Calculated properties

At the r2SCAN+rVV10//rev-vdW-DF2 level, CH2OH on acac-precovered Mo(110) (2.3 acac/nm²) (1.75 nm² cell, acac: acetylacetonate) (remark: the same calculation in rev-vdW-DF2 missed its lab check on clean surfaces; the layer has a lower arrangement that the search missed) shows a ΔEf (vs. CH4(g), H2O(g), H2(g)) of 0.72 eV. According to r2SCAN+rVV10//rev-vdW-DF2, Ni(CH2CHCH2)Cp adsorbed on Al/Ni-terminated NiAl(110) precovered with 3.0 (Cp) per nm² (1.64 nm² cell) (remark: the same calculation in rev-vdW-DF2 missed its lab check on clean surfaces) has a formation energy relative to gaseous Ni(CH2CHCH2)Cp of -0.61 eV. At the optB88-vdW//rev-vdW-DF2 level, P(CH3)2 adsorbed on the Al/Cu-terminated (001) surface of η2-CuAl, indexed with b < c < a (remark: the same calculation in rev-vdW-DF2 missed its lab check) shows a ΔEf (vs. CH4(g), PH3(g), H2(g)) of -0.67 eV. At the optB88-vdW//rev-vdW-DF2 level, SiH2I adsorbed on Si-terminated MnP-type RhSi(011) (axes b < a < c) precovered with 8.8 Cl per nm² (1.58 nm² cell) (remark: the same calculation in rev-vdW-DF2 missed its lab check on clean surfaces) shows a ΔEf (vs. SiH4(g), HI(g), H2(g)) of -1.81 eV and a weakening of adsorption relative to the clean surface (positive if weaker) of 0.42 eV. According to rev-vdW-DF2, atomic Si adsorbed on Si-terminated tetragonal WSi2(112) precovered with 12.9 O per nm² (1.24 nm² cell) (remark: this method missed its lab check on clean surfaces; the surface itself rearranges; the layer rearranges into a higher form than its reference, and a lower one may exist; may include a further rebuilding of the surface) has a formation energy with SiH4(g) and H2(g) as reference states of 0.79 eV and a weakening of adsorption relative to the clean surface (positive if weaker) of 0.95 eV. According to r2SCAN+rVV10//rev-vdW-DF2, Al(N(CH3)2)(dmap) adsorbed on Al/Cu-terminated θ-CuAl2(101) (dmap: 1-dimethylamino-2-propoxide) (remark: the same calculation in rev-vdW-DF2 missed its lab check) has a formation energy relative to Al(s), CH4(g), H2O(g), NH3(g) and H2(g) of 3.26 eV. According to RPBE//rev-vdW-DF2, CH3CH(CH2)NCCH3 adsorbed on the Co/Si termination of CoSi2(110) (remark: the same calculation in rev-vdW-DF2 missed its lab check) has a ΔEf (vs. CH4(g), NH3(g), H2(g)) of 5.56 eV. According to hybrid DFT (HSE06), an O vacancy near the interface of amorphous HfO2 on amorphous In2O3 (3.2 Å into the amorphous HfO2 from interface 1, at a site bonded to 3 Hf, Fermi level at the VBM of amorphous In2O3, against O2 molecules) (remark: one site in one model; the defect moves or rebonds away from this site; a nearby site is lower; a lower state of another sort isn't counted; a lower structure may be missing; not checked against measurements) has a ΔHf (q = +2) of -2.43 eV. At the rev-vdW-DF2 level, adsorbed Ti(CH3CH(CH2)O) on Ti5Si3(0001) with mixed Si/Ti termination (remark: this method missed its lab check) shows a formation energy w.r.t. Ti(s) + CH4(g) + H2O(g) + H2(g) of -0.42 eV. According to rev-vdW-DF2, CHOH(ads) on PF3-precovered Ir(111) with a PF3 areal density of 2.9 × 10^14 cm⁻² (in-plane cell area 1.03 nm²) (remark: this method missed its lab check on clean surfaces) has a ΔEf (vs. CH4(g), H2O(g), H2(g)) of 0.93 eV and a weakening of adsorption relative to the clean surface (positive if weaker) of -0.01 eV. According to rev-vdW-DF2, AlH(Me-amd) adsorbed on Al-terminated Ni2Al3(10-11) (Me-amd: N,N'-dimethylacetamidinate) (remark: this method missed its lab check) has a formation energy w.r.t. Al(s) + CH4(g) + NH3(g) + H2(g) of 1.62 eV. At the hybrid DFT (HSE06) level, a near-interfacial O_i defect in the SiO2-on-4H-SiC(1-100) structure (5.5 Å into the 4H-SiC from interface 2, bonded to 1 C + 1 Si at charge 0, bonded to 4 Si at charge -2, Fermi level at the VBM of 4H-SiC, against O2 molecules) (remark: one site in one model; not checked against measurements) shows a ΔHf (q = 0) of 1.23 eV and a ΔHf (q = -1) of 4.71 eV.